amorphous Si3N4 with 4.3 NH2 and 4.3 NH per nm², Si atom (in a molecule with no bond to the surface; bonded to N and 3 C; one of 2 alike) of intact adsorbed SiMe3(NHSiMe3), coverage 0.86 per nm² / HSE06 ΔSCF on r²SCAN+rVV10 geometries (remark: not checked against measurements; one small patch, and a learned potential made the glass; the surface is metastable, as it has a lower form) / Si 2p3/2 core-electron binding-energy shift relative to Si with N and 3 C neighbours in gas-phase SiMe3(NHSiMe3): -1.50 eV
OH-terminated m-HfO2(-111) (terminal OH: 2.3 nm⁻², bridging OH: 2.3 nm⁻²), Si atom (bonded to 2 H and N, and to 2 O of the surface) of intact adsorbed SiH3(NMe2), at a coverage of 0.76/nm² / r²SCAN ΔSCF on r²SCAN+rVV10 geometries (remark: not checked against measurements) / core-level Si 2p3/2 binding-energy shift (relative to Si bonded to 3 H and N in gaseous SiH3(NMe2)): -0.48 eV / initial-state part of the Si 2p3/2 shift (relative to Si bonded to 3 H and N in gaseous SiH3(NMe2)): 1.25 eV / final-state (screening) part of the Si 2p3/2 shift (relative to Si bonded to 3 H and N in gaseous SiH3(NMe2)): -1.73 eV
amorphous SiO2 with 4.1 OH per nm², Si atom (in a molecule with no bond to the surface; bonded to 4 I) of intact adsorbed SiI4, coverage 0.69 per nm² / PBEsol ΔSCF on r²SCAN+rVV10 geometries (remark: not checked against measurements; one small patch, and a learned potential made the glass; the surface is metastable, as it has a lower form) / Si 2p3/2 XPS peak shift in binding energy, referenced to Si with 4 bonded I neighbours in SiI4 vapour: -0.75 eV